Computed values

r2SCAN meta-GGA gives O₈Pb₅Te (P2₁/c) a m*_DOS (electrons) of 0.85 m₀, a conduction band effective density of states N_c at 300 K of 2e+19 per cm³, a gap to the next-higher conduction band of 0.15 eV, a valence-band hole effective mass of 2.6 m₀, a hole density-of-states effective mass of 3.3 m₀ and a VB effective density of states at 300 K of 1.5e+20 per cm³.
r2SCAN meta-GGA predicts that GeRh₂SiSr (P4/nmm) has a magnitude of C_Q(Ge) of 37.6 MHz, a highest-frequency Ge NQR line of 6.27 MHz, a main component V_zz of the EFG tensor at Si of -2.22 ×10²¹ V/m² and an asymmetry parameter of the electric field gradient at Si of 0.00.
r2SCAN meta-GGA predicts that NiIr (Pmma) has a net magnetic moment μ of 0.00 μB/atom.
r2SCAN meta-GGA predicts that MgIr2Ge2 (P4/nmm) has a real permittivity ε′ at 633 nm of -2.8 and an imaginary part of the dielectric function at 633 nm of 21.
r2SCAN meta-GGA gives FeCuP (P4/nmm) an average Fe Bader charge of 0.32 e, an average Cu Bader charge of 0.36 e and an average P Bader charge of -0.68 e.
r2SCAN meta-GGA predicts that Ni3PtGa2 (Cmmm) has a CIE L* of 81, an a* (CIELAB colour) of -1, a yellowness (b*) of 11 and a chroma (C*_ab) of 11.
r2SCAN meta-GGA gives C₂Zr₃ (C2/m) a real permittivity ε′ at 633 nm of 3.7 and an imaginary part of the dielectric function at 633 nm of 14.
r2SCAN meta-GGA predicts that B₆Rh₉Y₂ (P6/mmm) has a volume per atom of 13.5 Å³/atom.